Computed values

At the LDA (VASP, on a learned potential's structure, mesh ang: 40) level, a Σ11(113) grain boundary in Cu with C at interstitial site 1 (2-fold supercell) shows a segregation energy per defect of -0.942 eV and a grain boundary formation energy of -0.357 J/m².
At the PET-MAD (a learned potential) level, the Si atom jump along Si(1+)–O–Si(4+) (across 8, θ(Si–O–Si) = 135°) in Si(110)/SiO₂ interface model A shows a reaction energy of the hop of 1.58 eV and a migration barrier Em of 1.83 eV.
According to PET-MAD (a learned potential), a (101̄3) GB in Ru (configuration 2) with three C interstitials at sites 1, 2 and 3 has a segregation energy per defect of -0.423 eV, a grain boundary formation energy of 0.00361 J/m² and a grain boundary expansion of 0.834 Å.
According to r2SCAN (VASP, on a learned potential's structure, coarse mesh), the O-doped Ru (314̄0) GB (interstitial site 1) has a segregation energy per defect of -1.88 eV and a grain boundary formation energy of 1.21 J/m².
At the r2SCAN (VASP, relaxed, k points: 4) level, Se for Si in plane 3 (site 4, with 4 Si as neighbours) at a contact of amorphous Ti0.50Si0.50 on Si, sample 14 shows a ΔE_seg (bulk reference) of -1.70 eV, an electron barrier height shift of -0.355 eV and a V_doped − V_undoped of 4.86 Å³.
At the HSE06 (VASP) level, oxygen adsorbed on Zr(0001) strained by +2% shows an adsorption energy of oxygen at a coverage of 1/4 ML of -6.32 eV, a differential adsorption energy of oxygen on going from 1/4 to 1/2 monolayer of -6.16 eV, a differential O adsorption energy from 1/2 to 1 ML of -5.50 eV and a work function change at 1/4 ML of -0.23 eV.
At the r2SCAN (our DFT code, on a learned potential's structure, mesh ang: 32) level, a Σ19(331) grain boundary in Rh with substitutional P at the tight site shows a segregation energy per defect of -0.547 eV.
At the BEEF-vdW (Quantum ESPRESSO, free layers: 2, k points: 12, layers: 4) level, oxygen adsorbed on Re(0001) strained by +2% shows an adsorption energy of oxygen at a coverage of 1/4 ML of -3.66 eV, a differential adsorption energy of oxygen on going from 1/4 to 1/2 monolayer of -3.54 eV and a work function change at 1/4 ML of 0.13 eV.
At the PET-MAD (a learned potential) level, oxygen on Cd(0001) shows an adsorption energy of oxygen at a coverage of 1/4 ML of -2.07 eV, a differential adsorption energy of oxygen on going from 1/4 to 1/2 monolayer of -2.03 eV, a differential O adsorption energy from 1/2 to 1 ML of 0.358 eV and a wavenumber of the perpendicular mode of adsorbed O at 1/4 ML of 305 cm^-1.
At the r2SCAN (VASP, relaxed) level, P substituting for Si in atomic plane 2 of the interface between amorphous Ti₀.₅₀(Si,Ge)0.50 and Si₀.₅Ge₀.₅ (site 1, coordinated by 3 Ge and 1 Si, sample 4) shows a ΔE_seg (bulk reference) of -0.567 eV, an electron barrier height shift of -0.202 eV and a V_doped − V_undoped of 0.200 Å³.
According to r2SCAN (our DFT code, relaxing), a Σ5(310) molybdenum grain boundary with carbon occupying interstitial position 3 has a segregation energy per defect of -2.44 eV, a grain boundary expansion of 0.421 Å and an area-specific resistance (ASR) of 1.729 fΩ m².
According to DFT (r2SCAN), a Σ13(134) grain boundary in Ir with C at interstitial site 3, F at the roomy substitutional site and N at the tight substitutional site has a segregation energy per defect of -0.863 eV, a grain boundary formation energy of 0.749 J/m², a grain boundary expansion of 1.15 Å and an area-specific resistance (ASR) of 1.170 fΩ m².
At the LDA (Quantum ESPRESSO, on a learned potential's structure) level, a (101̄1) Ru grain boundary containing one B atom in each of interstitial voids 1 and 3 shows a segregation energy per defect of -1.36 eV.
At the PET-MAD (a learned potential) level, a Σ27(115) grain boundary in Ir, second form, with its tight atom taken out shows a segregation energy per defect of -1.06 eV, a grain boundary formation energy of 1.97 J/m² and a grain boundary expansion of 0.352 Å.
At the PET-MAD (a learned potential) level, C hopping along O-Si⁴⁺-O in amorphous SiO2 with an oxygen vacancy (around 13: Si-O-Si 120° and 151°) shows a reaction energy of the hop of -0.727 eV and a migration barrier Em of 1.33 eV.
According to PET-MAD (a learned potential), oxygen adsorbed on Nb(110) strained by -4.9% has an adsorption energy of oxygen at a coverage of 1/4 ML of -5.70 eV, a differential adsorption energy of oxygen on going from 1/4 to 1/2 monolayer of -5.20 eV, a differential O adsorption energy from 1/2 to 1 ML of -4.63 eV and a wavenumber of the perpendicular mode of adsorbed O at 1/4 ML of 494 cm^-1.
At the hybrid DFT (HSE06) level, zinc diffusion via the Si⁰–Si²⁺–O pathway at the -1.5% strained SiO₂/Si(001) interface (model B, entry 21, d(Si–Si) = 2.35 Å, ∠Si–O–Si = 142°) shows a reaction energy of the hop of 1.62 eV and a migration barrier Em of 3.20 eV.
At the PET-MAD (a learned potential) level, the Te jump between two O neighbors of Si⁴⁺ in Si(001)/SiO₂ interface model A (site 29, Si-O-Si bond angles of 148° and 165°) shows a formation energy referenced to the atom in crystalline Si of 1.38 eV and a migration barrier Em of 3.25 eV.
According to PET-MAD (a learned potential), the -1.5%-strained Al/Ag/Mg(0001) surface (one Al layer) with adsorbed oxygen has an adsorption energy of oxygen at a coverage of 1/4 ML of -5.28 eV, a differential adsorption energy of oxygen on going from 1/4 to 1/2 monolayer of -5.63 eV, a differential O adsorption energy from 1/2 to 1 ML of -6.55 eV and a wavenumber of the perpendicular mode of adsorbed O at 1/4 ML of 288 cm^-1.
According to DFT (r2SCAN), a Σ5 twist (100) grain boundary in Cu with S in hole 1 and S for its tight atom has a segregation energy per defect of -0.488 eV, a grain boundary formation energy of 0.337 J/m² and a grain boundary expansion of 1.07 Å.
According to r2SCAN (VASP, relaxed), B for Si in plane 4 (site 2, with 3 Ge and 1 Si as neighbours) at a contact of amorphous Ti0.50(Si,Ge)0.50 on Si0.5Ge0.5, sample 2 has a ΔE_seg (bulk reference) of -0.319 eV, an electron barrier height shift of 0.561 eV and a V_doped − V_undoped of -14.8 Å³.
At the PET-MAD (a learned potential) level, a Σ13(510) tungsten grain boundary with Cl substituted at the spacious site and one Si atom in interstitial void 1 shows a segregation energy per defect of -2.80 eV and a grain boundary expansion of 1.51 Å.
At the PET-MAD (a learned potential, unrelaxed) level, the antimony impurity occupying silicon site 4 in plane 5, surrounded by 4 Si, at an amorphous Ti₀.₅₀Si₀.₅₀ contact on silicon (sample 14) shows a ΔE_seg (bulk reference) of -0.216 eV.
At the PET-MAD (a learned potential, grain ang: 16, relaxed ang: 12) level, a (11-24) grain boundary in Ru with its tight atom taken out shows a segregation energy per defect of -0.952 eV, a grain boundary formation energy of 2.32 J/m² and a grain boundary expansion of 0.329 Å.